* Cd<sub>3</sub>Hg<sub>2</sub>ZnTe<sub>6</sub> (cadmium mercury zinc telluride) (space group P1, No. 1): HSE06 hybrid DFT calculated largest energy gap near the Fermi level 1.073 eV, calculated HOMO-LUMO energy gap ΔE<sub>HL</sub> 1.073 eV
* Bi<sub>6</sub>MoO<sub>12</sub> (bismuth molybdenum oxide) (space group R-3, No. 148), substitutional sulfur impurity at the oxygen site (S<sub>O</sub>) (next to 2 Bi), on 1 of 24 sublattice sites: HSE06 hybrid DFT (remark: doubtful: the cells may differ in a second way, such as a distortion that only some of them made, so their differences needn't come from the stated change) calculated largest energy gap near the Fermi level 3.011 eV, calculated HOMO-LUMO energy gap ΔE<sub>HL</sub> 3.011 eV
* Hf<sub>2</sub>TiGe<sub>2</sub> (hafnium titanium germanide) (space group P4/mbm, No. 127), (100)-oriented surface, 10.3 Å thin film: HSE06 hybrid DFT work function φ 3.7 eV
* FrAuSe (francium gold selenide) (space group Cmcm, No. 63), neutral gold self-interstitial (Au<sub>i</sub>), 24-atom host supercell: r2SCAN meta-GGA calculated largest energy gap near the Fermi level 1.055 eV, calculated HOMO-LUMO energy gap ΔE<sub>HL</sub> 0.000 eV
* Rh<sub>2</sub>Ga<sub>2</sub>Ge (rhodium gallium germanide) (space group P-3m1, No. 164), substitutional lead impurity at the gallium site (Pb<sub>Ga</sub>), on 1 of 12 sublattice sites: PET-MAD-S 1.6 (machine-learned potential) substitution energy 1.1 eV
* intermetallic Ca<sub>3</sub>Pd<sub>2</sub>Sn<sub>3</sub> (space group C2/m, No. 12), (010)-oriented surface, 6.9 Å thin film: r2SCAN meta-GGA calculated band gap E<sub>g</sub> 0.0 eV
* Cu<sub>3</sub>AsS<sub>4</sub> (space group Pmn2<sub>1</sub>, No. 31), substitutional antimony impurity at the copper site (Sb<sub>Cu</sub>) (site 1 of 2), on 1 of 12 sublattice sites: r2SCAN meta-GGA substitution energy 1.9 eV
* Fr<sub>4</sub>TeO<sub>5</sub> (space group I4, No. 79), substitutional tantalum impurity at the tellurium site (Ta<sub>Te</sub>), on 1 of 4 sublattice sites: DD-RSH-CAM (remark: doubtful: the cell's symmetry or starting geometry may have kept it from a lower structure) calculated largest energy gap near the Fermi level 2.355 eV, calculated HOMO-LUMO energy gap ΔE<sub>HL</sub> 2.355 eV, largest on-site spin moment 0.315 Bohr magnetons
* ScBiSe3 (space group P21/m): BEEF-vdW conduction-band effective mass 0.66 m0
* Y<sub>6</sub>AsPSb<sub>4</sub> (space group Cmmm, No. 65): DFT (PBEsol) isotropic aggregate V<sub>S</sub> 2.691 km/s, Debye temperature Θ<sub>D</sub> from the average sound velocity 297.7 K
* Ta6W5Mo (space group Immm), neutral Ta vacancy (next to 1 Mo and 7 W), 24-atom cell, from the pure elements: r2SCAN meta-GGA energy of formation 5.1 eV
* YInAl<sub>4</sub>N<sub>6</sub> (yttrium indium aluminum nitride) (space group Cm, No. 8), substitutional germanium impurity at the aluminum site (Ge<sub>Al</sub>) (site 1 of 2), on 1 of 12 sublattice sites: HSE06 hybrid DFT calculated largest energy gap near the Fermi level 3.382 eV, calculated HOMO-LUMO energy gap ΔE<sub>HL</sub> 0.000 eV